DFT results

With r2SCAN with a full core hole, we obtain for an O atom (neighbours Zn at 2.07 Å (which has 4 O), In at 2.12 Å (6 O), In at 2.15 Å (6 O), In at 2.17 Å (5 O)) in a-InGaZnO4 model prepared by cooling at 270 K/ps (defect-free quenched configuration #5, spectral broadening 1 eV, measured ZnO peak used as the energy calibration standard) (remark: not checked against measurements; a learned potential made the glass) an O K-edge absorption cross section at the 1st of 3 peaks of 1.05 Mb, a σ_peak (O K-edge, 2nd of 3 peaks) of 0.64 Mb and an O K-edge absorption cross section at the 3rd of 3 peaks of 0.80 Mb.